Br5CsSr2 (I4/mcm, no. 140); r²SCAN+rVV10; volume: 33.8 Å³/atom
Ce2PdN2H2 (I4/mmm); r2SCAN meta-GGA; energy of formation: -1.07 eV/atom
Ag2Cl7Na5 (I4/mmm, no. 139); r²SCAN+rVV10; volume: 21.3 Å³/atom
orthorhombic perovskite calcium ruthenium trioxide; GGA-PBE; density: 5.41 g/cm³; energy above competing phases: -11 meV/atom; cohesive energy: 5.43 eV/atom; states at Fermi level: 0.49 per eV per atom